Simulation summary

optB88-vdW//rev-vdW-DF2 run on the reaction HI* → H* + I* on Mo(110) precovered with 1.7 PhEt per nm², 1.75 nm² cell, PhEt: ethylbenzene (remark: the same calculation in rev-vdW-DF2 missed its lab check on clean surfaces' barriers; the search may have missed a lower arrangement of the layer; the clean surface was searched harder than the layer; the saddle is mainly another motion than the bond's breaking; the clean surface's cell may differ in width; the clean surface's value is doubtful) finished: change in apparent activation energy relative to the clean surface, both measured from the gas phase = 0.04 eV
harmonic transition-state theory on optB88-vdW//rev-vdW-DF2 run on elementary step Si3H8* → SiH3SiH2SiH2* + H* on the Si termination of TaSi2(10-12) at 6.5 nm⁻² I precoverage, supercell area of 1.53 nm² (remark: the same calculation in rev-vdW-DF2 missed its lab check on clean surfaces' barriers; the surface itself rearranges; the search may have missed a lower arrangement of the layer; the barrier may be far too high, as the top wasn't joined to the reactant; no saddle, as the path falls straight to the products; further bonds break past the saddle) finished: base-10 logarithm of the reaction probability per incident gas molecule at 300 °C, if not blocked by the layer = -19.5
ωB97X-D3(BJ) run on precursor complex in the gas-phase ligand metathesis of WHF5 with AlH3 giving WH2F4 and AlH2F, singlet spin state finished: Al–F distance (bond formed in the reaction) = 3.03 angstrom, Al–F Mayer BO (bond made in the reaction) = 0.00
r2SCAN + harmonic transition-state theory run on Al2O3/GaN(0001) interface with a nearby oxygen vacancy, 1.1 Å into the amorphous Al2O3 from interface 1, the Ga face, (0001), of GaN against Al2O3, total charge +2, reaction: H in the O vacancy + H on a nearby anion → the vacancy + H2 (remark: one path at one site in one model; only H's modes are counted; no tunnelling; not checked against measurements) finished: forward H/D kinetic isotope effect at 125 °C = 2.7, forward H/D kinetic isotope effect at 400 °C = 2.0, k_H/k_D for the reverse reaction at 125 °C = 1.6, k_H/k_D for the reverse reaction at 400 °C = 1.7